Computed values

A (100) slab of YPd2Si2 (I4/mmm) (6.1 Å film) was studied in r2SCAN, where its specific surface energy equals 1.69 J m-2.